DFT results

(110)-stacked superlattice of perovskite-structured BaTiO3 and BaSnO3, 3 and 1 cation planes in turn, stress-free, space group Pmm2; r2SCAN+rVV10 (remark: not checked against measurements); calculated energy gap: 2.67 eV
Hf0.5Zr0.5O2, antipolar o-phase (Pbca), Si on 3.12% of cation sites, 3.12% of O sites vacant and uncompensated, stress-free, one quasi-random Zr16Hf15SiO62 cell; HSE06 on r2SCAN+rVV10 geometries (remark: not checked against measurements; an electronic state is unsure); calculated energy gap (counting any defect levels): 1.42 eV